Relaxed structures from a DFT study of interstitial H near the interface of amorphous La2O3 on amorphous HfO2

They can include metastable forms and reference structures, such as a clean host or a free molecule. Learned potentials proposed many of the starting structures, and made any amorphous part.

A periodic cell (HHf40La36O134, charge +1), relaxed in r2SCAN:
211
Lattice="11 0 0 0 11 0 0 0 24.8596" pbc="T T T"
La 1.993 9.145 0.108
O 4.391 6.167 0.258
Hf 9.678 7.09 0.341
O 8.277 2.167 0.369
La 1.204 4.661 0.357
O 0.594 7.345 0.85
La 7.606 10.528 0.937
O 0.722 10.791 0.898
La 4.356 1.95 1.098
O 0.32 2.972 1.52
La 7.574 4.363 1.469
O 8.877 8.473 1.466
O 5.901 8.58 1.573
O 9.551 5.56 1.669
O 2.898 8.513 2.086
O 5.997 0.608 2.261
O 3.637 3.817 2.337
La 4.001 6.011 2.82
La 0.732 0.796 2.982
O 6.348 5.725 3.04
O 3.23 0.837 3.131
La 4.543 9.794 3.241
La 0.748 7.985 3.313
O 9.451 0.136 3.389
La 7.671 7.717 3.445
O 8.147 3.498 3.556
La 10.584 4.273 3.705
O 1.544 5.9 3.786
La 7.549 1.25 4.01
La 3.428 2.779 4.532
O 9.715 7.841 4.49
O 6.578 9.422 4.519
O 1.067 10.025 4.501
O 0.948 2.58 4.573
O 4.242 4.954 5.018
O 3.83 8.264 5.051
O 5.74 2.274 5.263
La 6.561 4.534 5.295
La 9.855 10.085 5.707
O 7.305 6.679 5.832
O 10.023 4.391 5.896
O 8.449 0.914 6.191
La 2.631 10.482 6.248
La 2.567 6.417 6.296
La 9.595 6.576 6.65
O 0.657 7.695 6.557
La 5.649 8.25 6.578
O 2.813 1.974 6.767
La 0.478 2.664 6.952
O 5.056 10.496 7.15
O 0.538 10.915 7.222
La 6.545 1.259 7.415
O 1.667 4.595 7.688
O 9.113 8.846 7.707
O 4.339 5.934 7.835
O 6.433 3.592 7.897
O 3.028 8.788 7.902
La 3.908 3.554 8.251
La 0.627 8.887 8.574
O 9.629 5.943 8.962
O 5.881 8.185 9.127
O 0.436 2.472 9.415
La 4.322 10.065 9.41
La 7.679 4.806 9.541
O 7.428 0.278 9.555
O 4.49 1.456 9.554
La 8.014 8.978 9.713
La 4.004 6.71 9.931
La 0.618 5.031 9.958
O 1.716 7.155 10.031
O 2.027 10.413 10.078
La 9.727 0.968 10.229
O 2.925 4.183 10.364
O 10.219 9.54 10.518
O 8.805 3.175 10.575
La 2.124 1.532 10.748
O 5.875 4.149 11.156
La 6.242 1.839 11.282
O 3.908 8.666 11.581
O 7.942 5.907 11.74
La 1.335 8.837 11.807
O 8.419 1.113 12.207
O 0.127 1.435 12.308
O 4.514 5.991 12.305
O 10.884 6.925 12.322
O 7.646 9.509 12.341
O 3.888 1.717 12.362
O 0.991 4.47 12.545
La 3.314 4.022 12.713
Hf 6.432 5.209 12.839
La 9.56 3.243 12.894
La 8.792 7.658 13.004
O 2.046 10.777 13.245
O 7.205 3.315 13.337
Hf 4.283 7.758 13.318
O 6.055 0.772 13.597
O 2.29 7.415 13.572
O 6.298 7.256 13.653
Hf 8.015 10.908 13.668
Hf 0.799 6.077 13.867
Hf 3.897 0.424 13.968
H 1.118 3.002 14.085
O 9.971 9.884 14.12
Hf 0.387 0.543 14.159
O 4.452 9.5 14.403
O 5.25 4.424 14.461
O 9.607 1.534 14.575
O 7.913 5.811 14.741
O 1.316 2.378 14.806
O 10.677 4.52 14.873
Hf 6.313 2.459 14.955
O 2.394 5.024 14.979
O 10.346 7.217 14.971
O 4.234 2.026 15.056
O 7.695 9.042 15.377
O 4.515 7.121 15.464
O 7.516 0.808 15.687
Hf 6.628 7.176 15.713
O 2.765 10.939 15.898
O 8.122 3.389 16.055
Hf 4.172 4.95 16.095
Hf 9.327 5.386 16.105
Hf 9.733 8.852 16.052
O 0.036 0.078 16.225
Hf 4.036 9.166 16.384
O 5.18 0.042 16.489
Hf 1.186 3.967 16.458
Hf 9.332 1.44 16.654
O 5.546 2.987 16.862
O 3.067 3.451 16.919
O 8.628 7.196 16.94
O 0.364 5.808 16.977
O 2.288 8.455 17.116
Hf 6.894 10.3 17.077
Hf 3.824 1.547 17.169
O 10.678 2.876 17.237
O 5.948 5.6 17.178
O 5.831 8.494 17.197
O 8.912 10.406 17.416
Hf 1.492 10.393 17.535
O 3.292 6.096 17.592
O 10.931 8.815 17.699
Hf 7.149 3.641 17.886
O 8.78 4.897 18.05
O 1.884 1.389 18.052
O 7.942 1.795 18.197
Hf 1.415 6.922 18.264
O 3.529 10.335 18.256
O 1.428 4.324 18.826
Hf 4.827 6.259 18.912
O 6.276 10.337 19.002
O 4.649 1.7 19.142
O 10.118 0.959 19.212
Hf 0.544 2.519 19.234
Hf 8.887 6.482 19.238
O 8.47 8.467 19.174
Hf 9.872 9.931 19.344
O 0.961 10.213 19.537
O 6.843 6.498 19.616
O 10.848 7.004 19.67
O 4.456 4.565 19.781
O 7.056 3.4 19.879
O 2.641 6.667 20.006
Hf 4.488 10.801 19.952
O 4.778 7.926 20.056
Hf 6.691 8.614 20.142
O 9.914 3.257 20.318
Hf 8.43 1.8 20.381
Hf 2.418 4.664 20.704
Hf 5.27 2.848 20.79
O 8.454 10.669 20.779
O 1.704 2.586 20.863
O 3.161 9.65 21.136
O 9.069 5.839 21.273
O 10.354 9.105 21.27
O 0.637 5.161 21.414
O 5.727 9.923 21.409
Hf 1.239 9.93 21.484
O 6.699 1.651 21.647
O 4.133 1.061 21.656
Hf 3.636 7.652 21.833
O 7.574 7.918 21.779
Hf 10.855 6.994 21.937
O 3.706 3.517 21.967
Hf 10.124 4.004 22.272
O 6.114 4.236 22.288
O 9.09 2.149 22.42
O 1.556 8.115 22.438
O 3.004 5.839 22.477
Hf 7.361 5.929 22.503
Hf 8.566 9.531 22.556
O 1.096 0.434 22.682
O 5.392 6.688 22.678
Hf 2.485 2.022 22.807
Hf 5.005 10.711 23.127
O 0.643 3.106 23.375
O 8.407 4.376 23.408
O 9.694 8.022 23.358
Hf 7.258 2.55 23.507
Hf 4.494 4.775 23.578
O 10.66 5.712 23.625
O 4.119 8.813 23.633
O 6.711 9.415 23.83
O 9.093 10.689 23.996
O 3.372 0.577 24.123
O 6.069 0.968 24.214
O 3.08 3.394 24.339
O 7.417 6.6 24.455
La 10.485 1.4 24.578
Hf 5.69 7.737 24.651
O 5.849 3.633 24.75

A periodic cell (HHf40La36O134, charge +1), relaxed in r2SCAN:
211
Lattice="11 0 0 0 11 0 0 0 24.8596" pbc="T T T"
La 1.99 9.152 0.103
La 1.221 4.684 0.335
O 4.425 6.162 0.289
O 8.288 2.162 0.369
Hf 9.68 7.106 0.351
O 0.599 7.349 0.86
La 7.621 10.541 0.928
O 0.723 10.809 0.881
La 4.368 1.941 1.106
O 0.319 3.006 1.506
La 7.588 4.357 1.473
O 8.88 8.508 1.455
O 5.914 8.575 1.581
O 9.521 5.612 1.716
O 2.907 8.531 2.071
O 6.014 0.601 2.262
O 3.693 3.806 2.353
La 4.03 6.005 2.837
La 0.751 0.793 2.972
O 6.372 5.714 3.05
O 3.247 0.834 3.121
La 4.561 9.789 3.236
La 0.785 7.971 3.326
O 9.475 0.142 3.39
La 7.693 7.709 3.424
O 8.157 3.478 3.551
La 10.597 4.273 3.695
O 1.573 5.879 3.783
La 7.564 1.236 4.013
La 3.451 2.77 4.531
O 9.732 7.841 4.471
O 6.605 9.419 4.518
O 1.095 10.024 4.485
O 0.966 2.578 4.551
O 4.271 4.942 5.031
O 3.856 8.228 5.018
O 5.761 2.262 5.273
La 6.594 4.515 5.288
La 9.871 10.074 5.69
O 7.324 6.665 5.817
O 10.013 4.371 5.886
O 8.487 0.92 6.198
La 2.649 10.453 6.242
La 2.594 6.398 6.295
O 0.679 7.689 6.515
La 9.607 6.569 6.62
La 5.678 8.237 6.555
O 2.822 1.931 6.745
La 0.483 2.615 6.916
O 5.066 10.474 7.136
O 0.562 10.88 7.2
La 6.573 1.236 7.417
O 1.662 4.565 7.649
O 9.101 8.839 7.668
O 6.46 3.551 7.936
O 4.341 5.869 7.854
O 3.065 8.708 7.885
La 3.914 3.517 8.234
La 0.644 8.849 8.548
O 9.609 6.031 8.944
O 5.906 8.155 9.1
O 0.492 2.401 9.356
La 4.363 10.014 9.389
La 7.698 4.824 9.547
O 7.43 0.261 9.554
O 4.487 1.415 9.557
La 8.053 8.921 9.691
La 0.573 4.968 9.883
La 3.969 6.685 9.916
O 1.687 7.124 10.029
O 2.071 10.358 10.025
La 9.716 0.982 10.198
O 2.914 4.128 10.335
O 10.227 9.606 10.443
O 9.054 3.339 10.543
La 2.149 1.468 10.71
O 5.898 4.098 11.159
La 6.174 1.8 11.294
O 3.919 8.642 11.58
O 7.815 6.032 11.687
La 1.303 8.871 11.777
O 8.401 1.188 12.182
O 0.144 1.351 12.264
O 4.459 5.938 12.304
O 3.893 1.647 12.376
O 0.941 4.643 12.409
O 10.8 7.089 12.358
O 7.61 9.58 12.37
La 3.199 3.991 12.669
Hf 6.405 5.194 12.82
La 9.689 3.246 12.86
La 8.689 7.707 13.07
O 2.088 10.737 13.23
Hf 4.242 7.711 13.305
O 7.301 3.387 13.359
O 2.242 7.484 13.583
O 6.041 0.867 13.665
O 6.24 7.218 13.68
Hf 8.07 10.982 13.663
Hf 0.748 6.161 13.814
Hf 3.916 0.297 13.964
O 9.908 9.908 14.133
Hf 0.448 0.587 14.18
O 5.212 4.324 14.436
O 4.494 9.421 14.421
O 9.667 1.568 14.597
O 1.425 2.294 14.732
O 10.612 4.562 14.742
O 7.896 5.845 14.79
H 2.906 2.244 14.916
Hf 6.405 2.546 14.944
O 2.404 5.029 14.876
O 10.313 7.242 15.017
O 3.899 2 15.065
O 7.653 9.011 15.416
O 4.461 7.054 15.479
O 7.549 0.807 15.675
Hf 6.579 7.157 15.741
O 2.687 10.773 15.873
O 8.061 3.37 16.052
Hf 1.128 3.795 16.069
Hf 4.133 4.913 16.097
Hf 9.358 5.434 16.127
Hf 9.71 8.911 16.07
O 10.989 0.026 16.235
O 5.112 0.102 16.398
Hf 3.948 9.087 16.403
Hf 9.326 1.426 16.715
O 5.466 2.99 16.799
O 2.938 3.447 16.903
O 0.383 5.687 16.901
O 8.644 7.192 17.012
Hf 6.821 10.314 17.021
O 10.686 2.919 17.187
O 5.935 5.571 17.181
O 2.262 8.358 17.245
O 5.767 8.495 17.196
Hf 3.779 1.519 17.254
O 8.82 10.409 17.441
O 3.336 6.027 17.626
Hf 1.455 10.326 17.556
O 10.861 8.898 17.729
Hf 7.089 3.67 17.879
O 1.859 1.364 18.045
O 8.748 4.876 18.039
O 7.881 1.819 18.193
O 3.526 10.355 18.244
Hf 1.429 6.628 18.316
O 1.422 4.491 18.987
Hf 4.825 6.248 18.959
O 6.258 10.329 18.973
O 10.109 1.034 19.065
O 4.647 1.698 19.146
Hf 0.576 2.619 19.181
Hf 8.887 6.491 19.212
O 8.494 8.476 19.227
Hf 9.858 9.988 19.33
O 6.842 6.506 19.606
O 0.935 10.29 19.569
O 10.86 6.944 19.66
O 4.468 4.545 19.82
O 7.049 3.43 19.875
Hf 4.489 10.783 19.965
O 2.725 6.631 20.075
O 4.786 7.946 20.07
Hf 6.695 8.616 20.135
O 9.949 3.275 20.311
Hf 8.441 1.844 20.351
O 1.734 2.593 20.837
Hf 5.28 2.848 20.814
Hf 2.438 4.667 20.817
O 8.496 10.741 20.776
O 3.166 9.643 21.151
O 9.063 5.841 21.281
O 10.348 9.098 21.252
O 5.762 9.949 21.404
O 0.649 5.19 21.491
Hf 1.233 9.928 21.483
O 6.724 1.666 21.635
O 4.143 1.054 21.653
O 7.565 7.928 21.788
Hf 10.829 7.008 21.945
Hf 3.629 7.635 21.85
O 3.735 3.499 22.021
Hf 10.12 4.023 22.282
O 6.127 4.23 22.306
O 9.1 2.178 22.41
O 1.55 8.104 22.431
Hf 7.364 5.935 22.513
Hf 8.57 9.55 22.539
O 2.998 5.835 22.575
O 1.095 0.431 22.683
O 5.39 6.675 22.684
Hf 2.491 2.005 22.817
Hf 5.014 10.701 23.13
O 0.659 3.115 23.361
O 8.406 4.381 23.429
O 9.698 8.059 23.371
Hf 7.273 2.551 23.503
Hf 4.515 4.763 23.621
O 4.125 8.809 23.642
O 10.624 5.729 23.656
O 6.711 9.422 23.834
O 9.084 10.722 23.966
O 3.375 0.567 24.119
O 6.071 0.975 24.202
O 3.084 3.379 24.366
O 7.427 6.613 24.459
La 10.492 1.417 24.574
Hf 5.698 7.741 24.659
O 5.863 3.623 24.769

A periodic cell (HHf40La36O134, net moment 1 μB), relaxed in r2SCAN:
211
Lattice="11 0 0 0 11 0 0 0 24.8596" pbc="T T T"
La 1.974 9.165 0.089
La 1.224 4.708 0.316
O 4.433 6.167 0.291
Hf 9.671 7.122 0.347
O 8.276 2.177 0.362
O 0.59 7.359 0.868
La 7.606 10.556 0.913
O 0.716 10.831 0.869
La 4.363 1.948 1.096
O 8.865 8.528 1.444
O 0.317 3.032 1.501
La 7.577 4.361 1.468
O 5.906 8.577 1.578
O 9.495 5.637 1.724
O 2.896 8.558 2.058
O 6.007 0.606 2.259
O 3.729 3.808 2.361
La 4.042 6.017 2.847
La 0.755 0.794 2.968
O 3.245 0.842 3.119
O 6.379 5.718 3.052
La 4.56 9.793 3.229
La 0.804 7.965 3.338
O 9.487 0.152 3.399
La 7.699 7.712 3.414
O 8.152 3.469 3.541
La 10.594 4.277 3.677
O 1.58 5.863 3.755
La 7.562 1.227 4.013
O 0.965 2.584 4.538
La 3.452 2.781 4.528
O 9.738 7.842 4.462
O 6.616 9.429 4.51
O 1.108 10.027 4.483
O 4.283 4.944 5.04
O 3.884 8.181 4.971
O 5.759 2.256 5.264
La 6.606 4.505 5.292
La 9.876 10.074 5.689
O 7.327 6.661 5.812
O 9.998 4.369 5.87
O 8.49 0.919 6.2
La 2.655 10.475 6.243
La 2.616 6.4 6.321
O 0.685 7.673 6.495
La 5.683 8.23 6.543
La 9.611 6.567 6.619
O 2.82 1.925 6.737
La 0.474 2.627 6.904
O 5.074 10.46 7.117
O 0.566 10.874 7.198
La 6.566 1.226 7.418
O 1.666 4.556 7.632
O 9.105 8.829 7.646
O 3.075 8.705 7.833
O 6.468 3.547 7.913
O 4.338 5.846 7.881
La 3.913 3.504 8.242
La 0.66 8.832 8.539
O 9.613 6.033 8.944
O 5.918 8.118 9.095
O 0.473 2.4 9.322
La 4.376 9.979 9.386
O 7.404 0.22 9.531
O 4.495 1.389 9.52
La 7.695 4.823 9.541
La 8.063 8.904 9.689
La 0.59 4.962 9.898
La 3.998 6.623 9.975
O 1.719 7.096 10.003
O 2.097 10.333 10.002
La 9.705 0.964 10.161
O 2.892 4.056 10.344
O 10.244 9.586 10.396
O 9.014 3.304 10.519
La 2.139 1.463 10.668
O 5.876 4.121 11.108
La 6.167 1.798 11.278
O 3.938 8.595 11.562
O 7.858 5.942 11.727
La 1.322 8.858 11.772
O 8.376 1.158 12.138
O 0.089 1.286 12.162
O 3.88 1.631 12.331
O 4.424 5.903 12.349
O 10.816 7.093 12.348
O 7.638 9.525 12.328
O 0.936 4.653 12.387
La 9.63 3.236 12.841
La 3.151 3.906 12.761
Hf 6.372 5.157 12.817
La 8.697 7.658 13.077
O 2.062 10.705 13.227
O 7.213 3.315 13.323
Hf 4.252 7.712 13.322
O 6.044 0.774 13.594
O 2.248 7.481 13.576
Hf 8.049 10.952 13.62
O 6.252 7.192 13.675
Hf 0.756 6.154 13.813
Hf 3.893 0.377 13.974
Hf 0.443 0.601 14.094
O 9.889 9.888 14.115
O 1.381 2.355 14.388
O 4.45 9.452 14.416
O 9.628 1.547 14.541
O 5.248 4.382 14.485
O 10.606 4.539 14.705
O 7.931 5.831 14.816
Hf 6.307 2.466 14.938
O 2.412 5.024 14.858
O 4.199 2.009 15.043
O 10.337 7.235 15.01
O 7.673 8.972 15.428
O 4.479 7.073 15.479
O 7.521 0.781 15.655
Hf 6.603 7.118 15.745
Hf 1.175 3.635 15.913
O 2.753 10.884 15.905
O 8.092 3.342 16.049
Hf 9.733 8.906 16.039
Hf 4.13 4.944 16.099
Hf 9.413 5.391 16.144
O 0.03 0.04 16.184
Hf 3.99 9.1 16.401
O 5.154 0.04 16.491
Hf 9.31 1.449 16.639
H 1.558 1.791 16.725
O 5.496 2.978 16.861
O 2.967 3.489 16.898
O 0.419 5.651 16.869
O 8.691 7.171 17.025
Hf 6.863 10.269 17.041
Hf 3.802 1.554 17.13
O 2.24 8.367 17.116
O 10.681 2.931 17.17
O 5.949 5.571 17.197
O 5.795 8.457 17.216
O 8.869 10.454 17.419
Hf 1.467 10.279 17.533
O 3.359 6.077 17.638
O 10.86 8.904 17.715
Hf 7.127 3.653 17.861
O 1.856 1.352 18.108
O 8.773 4.876 18.057
O 7.942 1.82 18.196
Hf 1.425 6.591 18.281
O 3.5 10.274 18.262
O 1.423 4.539 19.011
Hf 4.854 6.256 18.964
O 6.266 10.336 18.982
O 4.612 1.69 19.126
O 10.139 1.047 19.195
Hf 0.528 2.686 19.19
Hf 8.892 6.523 19.18
O 8.477 8.51 19.196
Hf 9.864 10.007 19.32
O 0.948 10.252 19.54
O 6.86 6.514 19.639
O 10.858 6.955 19.644
O 4.458 4.561 19.831
O 7.032 3.41 19.861
Hf 4.476 10.79 19.929
O 2.722 6.655 20.096
O 4.795 7.953 20.071
Hf 6.698 8.638 20.148
O 9.92 3.331 20.31
Hf 8.438 1.847 20.359
O 1.709 2.629 20.834
Hf 5.256 2.838 20.78
Hf 2.439 4.696 20.828
O 8.468 10.731 20.777
O 10.344 9.114 21.241
O 3.166 9.655 21.161
O 9.068 5.868 21.288
O 5.744 9.961 21.401
O 0.646 5.214 21.507
Hf 1.233 9.941 21.466
O 4.12 1.063 21.641
O 6.705 1.672 21.638
Hf 3.62 7.649 21.836
O 7.574 7.948 21.798
Hf 10.82 7.028 21.934
O 3.731 3.508 22.017
Hf 10.109 4.049 22.282
O 6.122 4.237 22.298
O 9.094 2.194 22.404
O 1.542 8.124 22.427
Hf 7.357 5.945 22.493
Hf 8.574 9.568 22.539
O 2.989 5.85 22.598
O 1.082 0.449 22.663
O 5.383 6.689 22.676
Hf 2.48 2.019 22.804
Hf 4.997 10.714 23.116
O 0.649 3.135 23.361
O 8.394 4.394 23.424
O 9.721 8.094 23.378
Hf 7.255 2.565 23.489
Hf 4.515 4.773 23.611
O 4.118 8.824 23.648
O 10.608 5.747 23.663
O 6.705 9.438 23.83
O 9.076 10.749 23.965
O 3.357 0.581 24.111
O 6.053 0.987 24.198
O 3.078 3.393 24.363
O 7.427 6.63 24.441
La 10.483 1.442 24.57
Hf 5.693 7.752 24.649
O 5.856 3.63 24.763

A periodic cell (HHf40La36O134, net moment 1 μB), relaxed in r2SCAN:
211
Lattice="11 0 0 0 11 0 0 0 24.8596" pbc="T T T"
La 1.982 9.179 0.083
La 1.197 4.693 0.319
O 4.381 6.177 0.273
Hf 9.675 7.109 0.338
O 8.264 2.184 0.397
O 0.59 7.366 0.848
La 7.596 10.544 0.921
O 0.703 10.809 0.899
La 4.366 1.961 1.097
O 0.325 3.001 1.523
La 7.569 4.386 1.467
O 8.875 8.498 1.459
O 5.898 8.577 1.583
O 9.539 5.588 1.682
O 2.893 8.55 2.07
O 6.003 0.61 2.28
O 3.709 3.819 2.367
La 4.014 6.025 2.827
La 0.755 0.81 2.972
O 3.241 0.846 3.139
O 6.362 5.737 3.055
La 4.55 9.8 3.232
La 0.772 7.991 3.301
O 9.479 0.155 3.411
La 7.685 7.73 3.429
O 8.151 3.508 3.552
La 10.6 4.285 3.682
O 1.564 5.899 3.76
La 7.567 1.259 4.004
La 3.455 2.788 4.534
O 9.729 7.85 4.474
O 6.599 9.429 4.524
O 1.093 10.03 4.489
O 0.974 2.597 4.557
O 4.263 4.966 5.037
O 3.858 8.24 5.022
O 5.765 2.285 5.273
La 6.586 4.539 5.281
La 9.872 10.09 5.691
O 7.322 6.679 5.826
O 10.027 4.389 5.882
O 8.475 0.929 6.191
La 2.647 10.474 6.237
La 2.596 6.419 6.315
O 0.674 7.69 6.531
La 9.61 6.579 6.628
La 5.673 8.248 6.56
O 2.835 1.952 6.756
La 0.493 2.65 6.92
O 5.074 10.478 7.148
O 0.566 10.892 7.205
La 6.564 1.256 7.413
O 1.679 4.577 7.666
O 9.113 8.853 7.67
O 4.338 5.884 7.873
O 3.049 8.738 7.865
O 6.46 3.564 7.955
La 3.911 3.532 8.256
La 0.64 8.864 8.558
O 9.64 6.014 8.95
O 5.906 8.158 9.115
O 0.506 2.424 9.349
La 4.341 10.001 9.393
O 7.459 0.318 9.54
O 4.489 1.411 9.558
La 7.718 4.836 9.563
La 8.039 8.999 9.686
La 0.583 4.973 9.94
La 3.998 6.646 9.97
O 1.713 7.118 10.033
O 2.065 10.354 10.043
La 9.748 1.025 10.215
O 2.912 4.124 10.387
O 10.23 9.596 10.461
O 9.077 3.354 10.581
La 2.172 1.484 10.709
O 5.906 4.138 11.139
La 6.189 1.838 11.285
O 3.917 8.607 11.569
O 7.866 5.965 11.723
La 1.32 8.821 11.789
O 8.419 1.183 12.176
O 0.165 1.452 12.243
O 7.601 9.549 12.291
O 3.904 1.715 12.359
O 4.461 5.922 12.359
O 10.836 7.015 12.36
O 0.937 4.594 12.492
La 3.195 3.981 12.776
La 9.643 3.298 12.924
Hf 6.409 5.184 12.854
La 8.733 7.682 13.014
O 2.098 10.792 13.187
O 7.218 3.326 13.346
Hf 4.262 7.727 13.326
O 6.058 0.786 13.6
O 2.26 7.444 13.588
Hf 8.042 10.93 13.604
O 6.27 7.237 13.669
Hf 0.768 6.112 13.886
Hf 3.946 0.386 13.962
O 9.95 9.908 13.971
Hf 0.437 0.556 14.087
O 4.467 9.469 14.392
O 9.714 1.583 14.546
O 5.243 4.396 14.511
O 7.911 5.798 14.721
O 1.395 2.312 14.916
O 10.694 4.532 14.92
O 4.166 2.036 15.036
H 2.36 2.201 15.01
Hf 6.316 2.466 14.963
O 2.357 5.06 14.999
O 10.319 7.234 14.987
O 7.718 9.036 15.347
O 4.484 7.108 15.467
O 7.574 0.788 15.648
Hf 6.635 7.164 15.73
O 2.778 10.949 15.86
O 8.143 3.36 16.036
Hf 9.766 8.92 15.997
Hf 4.123 5.046 16.092
Hf 9.31 5.402 16.114
O 0.005 10.867 16.057
O 5.204 0.057 16.425
Hf 4.007 9.189 16.384
Hf 1.176 3.977 16.534
Hf 9.394 1.381 16.586
O 5.635 2.822 16.91
O 3.101 3.457 16.905
O 8.565 7.178 16.934
O 0.342 5.816 17.039
Hf 6.899 10.282 17.048
O 2.268 8.463 17.075
Hf 3.847 1.525 17.198
O 5.922 5.586 17.18
O 5.823 8.501 17.161
O 10.715 2.785 17.274
O 8.919 10.417 17.42
Hf 1.439 10.402 17.531
O 3.269 6.128 17.633
O 10.907 8.708 17.652
Hf 7.228 3.54 17.907
O 8.773 4.885 18.048
O 1.889 1.365 18.083
O 3.552 10.351 18.218
O 8.192 1.79 18.262
Hf 1.375 7.012 18.277
O 1.434 4.264 18.834
Hf 4.844 6.267 18.927
O 6.242 10.36 18.958
O 8.472 8.473 19.149
O 4.617 1.694 19.174
Hf 8.866 6.498 19.218
Hf 0.51 2.449 19.289
Hf 9.952 9.907 19.291
O 1.075 9.936 19.508
O 6.844 6.519 19.634
O 10.817 7.032 19.698
O 4.448 4.585 19.808
O 10.275 0.859 19.863
O 7.031 3.326 19.882
O 2.611 6.7 20.033
O 4.787 7.96 20.049
Hf 4.453 10.788 19.96
Hf 6.723 8.68 20.145
O 9.877 3.3 20.319
Hf 8.444 1.735 20.488
Hf 2.396 4.67 20.684
Hf 5.254 2.845 20.811
O 8.302 10.566 20.763
O 1.701 2.591 20.886
O 3.151 9.681 21.192
O 9.053 5.862 21.282
O 10.329 9.129 21.292
O 0.627 5.18 21.416
O 5.697 9.951 21.406
Hf 1.199 9.956 21.48
O 4.115 1.082 21.673
O 6.677 1.65 21.715
Hf 3.614 7.67 21.817
O 7.545 7.93 21.799
Hf 10.84 7.019 21.929
O 3.688 3.542 21.977
Hf 10.106 4.029 22.255
O 6.103 4.248 22.289
O 1.535 8.15 22.442
O 9.084 2.16 22.458
O 2.981 5.864 22.502
Hf 7.348 5.946 22.503
Hf 8.557 9.535 22.546
O 1.1 0.452 22.718
O 5.372 6.696 22.686
Hf 2.474 2.034 22.819
Hf 4.994 10.725 23.132
O 0.629 3.131 23.375
O 8.394 4.39 23.413
O 9.684 8.029 23.364
Hf 7.236 2.57 23.535
Hf 4.475 4.801 23.566
O 10.649 5.727 23.629
O 4.11 8.826 23.644
O 6.687 9.433 23.839
O 9.072 10.72 23.983
O 3.369 0.585 24.147
O 6.051 0.979 24.25
O 3.073 3.408 24.354
O 7.404 6.614 24.462
La 10.475 1.421 24.574
Hf 5.673 7.749 24.65
O 5.84 3.654 24.755
